InPdPtLa [R3m], (11-20) face, film 6.9 angstroms in thickness by PBEsol → work function 3.68 eV
SnGeBi₂Se₅ [Cm], (0 1 0) face, film 8.7 angstroms in thickness by LDA (remark: doubtful: it includes the strain energy of another functional's geometry) → surface energy 0.31 J/m2
TiV7 [R-3m], neutral V-on-Ti antisite, 32-atom cell, Ti-rich by PBEsol → formation energy -0.31 eV
Ti₅ScN₆ [C2/m], neutral missing N atom (site 1 of 2), supercell size: 36 atoms by r2SCAN → mean outward shift of the defect site's first shell of neighbours 0.091 Å, largest shift of a host atom 0.110 Å
MgIr2 [P63/mmc], neutral Ir vacancy (6-fold site), 36-atom cell, Ir-rich by PBEsol → formation energy 2.52 eV
Al₂In₂N₃P [P3m1], neutral P on the In site (4-fold site), 32-atom supercell, referenced to the pure elements by r2SCAN → formation energy -1.85 eV
Zr2Co3Al [P63/mmc], (10-10) surface, 13.1 Å film by HSE06 → work function 3.68 eV
AuAsTe [C2/m], (1 0 0) face, film 5.7 angstroms in thickness by HSE06 → calculated band gap 1.53 eV